TPSS predicts that Lu4Se5S (Pm) has a m_h* (harmonic average over directions) of 0.721 m0.
PBEsol gives Zn₂SnSiSb₄ (I4̄) (remark: doubtful: the gap is so narrow that the bands may be inverted) a m_h* (harmonic average over directions) of 0.042 m0.
MS0 gives Al₅NP₃As (R3m) a m_h* (harmonic average over directions) of 0.380 m0.
WC gives half-Heusler TiRhSb (F4̄3m) a m_h* (harmonic average over directions) of 0.692 m0.
PBEsol gives antimony phosphate (Cmcm) (remark: doubtful) a m_h* (harmonic average over directions) of 0.645 m0.
TM predicts that CoPS (Pmn21) (remark: doubtful: the gap is so narrow that the bands may be inverted) has a m_h* (harmonic average over directions) of 0.371 m0.
r²SCAN+rVV10 predicts that MgGa2Se4 (R-3m) has a m_h* (harmonic average over directions) of 0.679 m0.
r2SCAN gives NaBiZr₂O₆ (R3) a m_h* (harmonic average over directions) of 3.543 m0.
optB88-vdW predicts that Al₄GaAs₅ (Imm2) has a m_h* (harmonic average over directions) of 0.213 m0.
PBEsol gives KIrSe₂ (R3m) a m_h* (harmonic average over directions) of 0.919 m0, a G_VRH of 32.33 GPa, a Hill-averaged Young's modulus of 82.71 GPa, an elastic stiffness coefficient c11 of 136.2 GPa and an elastic stiffness coefficient c12 of 50.08 GPa.
r2SCAN gives MgGeAsP (I2₁2₁2₁) a m_h* (harmonic average over directions) of 0.258 m0, a G_VRH of 32.40 GPa, a Hill-averaged Young's modulus of 83.52 GPa, a maximum zone-centre vibrational frequency of the computational cell of 367.1 cm-1, a mixing enthalpy with respect to I4̄2d MgGeP₂ and I4̄2d MgGeAs₂ of 4.712 meV/atom and a Voigt-Reuss-Hill Poisson ratio ν_VRH of 0.289.
r²SCAN+D3(BJ) gives Sr₂PdPtH₈ (C2/m) a m_h* (harmonic average over directions) of 0.611 m0, a maximum zone-centre vibrational frequency of the computational cell of 2152 cm-1 and a mixing enthalpy with respect to Immm SrPtH₄ and Immm SrPdH₄ of 0.130 meV/atom.
AM05 gives LuInNb2O8 (Cm) a m_h* (harmonic average over directions) of 3.331 m0.
PBEsol gives BaTiP2S8 (P-3) a m_h* (harmonic average over directions) of 1.007 m0, a G_VRH of 25.97 GPa, a Hill-averaged Young's modulus of 63.07 GPa, an elastic stiffness coefficient c11 of 84.94 GPa and an elastic stiffness coefficient c12 of 17.46 GPa.
PBEsol predicts that KGaGeSe4 (I-4) (remark: doubtful) has a m_h* (harmonic average over directions) of 1.624 m0.
PBEsol predicts that Sr2TlTaO6 (C2/m) (remark: doubtful) has a m_h* (harmonic average over directions) of 0.633 m0.
r2SCAN gives Hf2NbIrO8 (Cmm2) a m_h* (harmonic average over directions) of 1.697 m0, a G_VRH of 89.53 GPa, a Hill-averaged Young's modulus of 239.3 GPa, a Voigt-Reuss-Hill Poisson ratio ν_VRH of 0.337 and a v_L (polycrystal) of 6.376 km/s.
r²SCAN+D3(BJ)-ATM+SOC predicts that CsAg₂Br₃ (Immm) has a m_h* (harmonic average over directions) of 0.825 m0.
PBEsol predicts that NaAg₂BiBr₃Cl₃ (P1) (remark: doubtful) has a m_h* (harmonic average over directions) of 1.524 m0.
HSE06 predicts that Ga₂Al₂PSbAs₂ (Fmm2) has a m_h* (harmonic average over directions) of 0.209 m0 and a mixing enthalpy with respect to Fmm2 Ga₂Al₂PAs₃ and Fmm2 Ga₂Al₂PSb₃ of 11.25 meV/atom.
optB88-vdW gives Li₂In₂SeS₃ (C2) a m_h* (harmonic average over directions) of 0.573 m0.
HSE12s+SOC predicts that In3AlO6 (R3) (remark: doubtful) has a m_h* (harmonic average over directions) of 1.517 m0.
MS1 gives SrZn₂O₃ (Immm) a m_h* (harmonic average over directions) of 1.042 m0.
SOGGA predicts that LiZn2GaS4 (I-42m) has a m_h* (harmonic average over directions) of 0.517 m0.